When a (11-20) slab of tantalum hemicarbide in R-3m, No. 166 (7.7 Å thick film) is calculated with DFT-PBE (remark: doubtful: it includes the strain energy of another functional's geometry), the surface energy per unit area is 3.51 J m⁻².

When NbSi3C4 in P3m1 is calculated with optB88-vdW, the electronic DOS in a window of about ±0.4 eV centered on the Fermi energy is 0.304 states/eV per atom.

When ordered Mg0.5Cd0.5Cl2 in C2/m, #12 is calculated with PBE+D3(BJ), the conduction-band effective mass is 0.45 m0.

We ran PBEsol+D3(BJ) on a two-dimensional (2D) nanosheet of brucite-type H<sub>2</sub>CdO<sub>2</sub> (1 monolayer) and found that its conduction-band effective mass is 0.40 m0.